Computed values

Task: estimate the DD-r²SCAN result for the complex formed by a N atom occupying an O lattice site and an Y monovacancy in cubic yttria (in its lowest form at each charge) (remark: its two charges lie on unlike sites or axes; not checked against measurements).
Answer: ε(+/0) − Ev 2.99 eV, rate of change with pressure of ET − EV for the (+1/0) level 28 meV/GPa and pressure coefficient of the energy separation from the (+1/0) level up to the CBM 1 meV/GPa

Task: estimate the r²SCAN ΔSCF on r²SCAN+rVV10 geometries result for a surface Al atom (bonded to 4 O, and to Cl of the adsorbate; 1.0 Å below the adsorbate-free surface's top heavy atom) beside reacted AlMe2Cl (split into C2H6Al (on Al and O) and Cl (on Al)) on bare amorphous Al2O3 (coverage 0.90 per nm²) (remark: its lab check passed, but had no case like this; one small patch, and a learned potential made the glass; other products may be lower).
Answer: XPS chemical shift of Al 2p3/2 from the substrate component 0.38 eV, initial-state contribution to the Al 2p3/2 core-level shift relative to the substrate peak 0.37 eV and Al 2p3/2 XPS shift due to final-state effects, measured from the substrate's own peak 0.01 eV

Q: What does r²SCAN-D4//ωB97X-D3(BJ) give for the gas-phase dissociative electron attachment e⁻ + Si(NsBu2) → Si + NsBu2⁻ (remark: not checked against measurements)?
A: The reaction threshold energy from thermochemistry at 0 K is 2.91 eV.

Task: estimate the ωB97M-V//ωB97X-D3(BJ) result for gaseous MoClBr2 (name: dibromochloromolybdenum) (remark: not checked against measurements).
Answer: vertical ionization potential 9.10 eV, adiabatic ionization energy 8.92 eV, vertical electron affinity EA_v 2.01 eV, electron affinity E(optimized neutral) − E(optimized anion) 2.70 eV and anion vertical detachment energy 3.25 eV